At the AM05 level, the (1 1 0) surface plane of AlPd2Y3 (P4/mmm) (9.8 Å slab) (remark: doubtful: it includes the strain energy of another functional's geometry) shows an E_surf of 1.23 J m-2. According to HSE12, the (0 0 1) surface plane of I3InMn (C2/m) (10.6 Å slab) (remark: not the ground state) has an ionization potential of 6.43 eV. At the DFT (PBEsol) level, a neutral Se-on-Cu antisite in a sheet of CuBiSeTe (32-atom cell) (remark: doubtful) shows a WF of 4.73 eV. According to DFT (PBEsol), neutral Sr_Mn in F2MnS2Sr2 (P-4m2) (28 atoms per supercell, pure elements as reference) has a formation enthalpy of -1.10 eV. At the TM level, neutral V_Ti (site 4 of 4) in Al2C3Ti4W (R3m) (supercell of 40 atoms) shows a density of electronic states g(E) within roughly 0.4 eV on either side of the Fermi level of 0.388 states/eV per atom. At the MACE-MPA-0 (machine-learned potential) level, Ti_Si (10-fold site) in pentaniobium trisilicide (Nb5Si3) (Fmmm) (sublattice concentration 1/12) shows a substitution energy E_sub of 2.66 eV. According to DFT (PBEsol), the (0 0 1) surface plane of GeNb (P213) (15.3 Å slab) has an E_surf of 1.92 J m-2. According to r2SCAN+D3(BJ), the (0 0 1) surface plane of Al2CuPd6 (Fmmm) (18.2 Å slab) has an E_surf of 2.10 J m-2.